With isotropic Eliashberg theory in r2SCAN, we obtain for Ti3ON3 (space group I-43m) a Tc from the isotropic Eliashberg equations using r2SCAN with any SOC correction applied of 4.1 K.